First-principles data

Q: What does PBEsol0 give for AuLiTe4 (#13) (fixed AuAgTe4 cell)?
A: The calculated lowest direct bandgap is 1.764 eV.